Computed values

At the r2SCAN+rVV10 with HSE06 band edges level, the monoclinic In$_{2}$Ge$_{2}$O$_{7}$(110)/rhombohedral NaYS$_{2}$(0001) interface shows a valence band lineup (In$_{2}$Ge$_{2}$O$_{7}$ measured from NaYS$_{2}$) of -3.04 eV and a conduction band lineup (In$_{2}$Ge$_{2}$O$_{7}$ measured from NaYS$_{2}$) of -2.35 eV.
At the r2SCAN+rVV10 with HSE06 band edges level, F-43m GaP(100) on Fdd2 TiP2S6(100) shows a valence band lineup (GaP measured from TiP$_{2}$S$_{6}$) of 0.794 eV and a conduction band lineup (GaP measured from TiP$_{2}$S$_{6}$) of 0.681 eV.